Simulation summary

PET-OMat-S (machine-learned potential) gives SrSbBiO6 in P312, trigonal (uniaxial ε_[11-20] = +3%, ε⊥ = 0) an E_strained − E_unstrained of 7.772 meV atom⁻¹ and a uniaxial normal stress (compression negative) of 5.117 GPa.